HSE06 predicts that the Zn$_\text{Zr}$ defect in m-zirconium oxide (charge -1, spin 1/2, about C1 symmetry, nucleus: Zr with 7 O at 2.06 to 2.28 Å, 2.13 Å from the atom with the most spin) (remark: this charge is never the stable one; the isotropic part lacks core polarization) has a ⁹¹Zr dipolar hyperfine term T (A∥ = a$_{iso}$ + 2T) of 0.57 MHz.

PBEsol on HSE06 geometries predicts that Al$_\text{Zr}$–W$_\text{Hf}$ in ordered Hf$_{0.5}$Zr$_{0.5}$O$_{2}$ [Pc] (polar orthorhombic phase, Hf and Zr in alternate (001) planes, charge 0, spin 1/2, about C1 symmetry, nucleus: Zr with 7 O at 2.03 to 2.31 Å, 3.45 Å from the atom with the most spin) (remark: hardly checked against measurements for such a metal; the isotropic part lacks core polarization) has a ⁹¹Zr dipolar hyperfine term T (A∥ = a$_{iso}$ + 2T) of -0.56 MHz.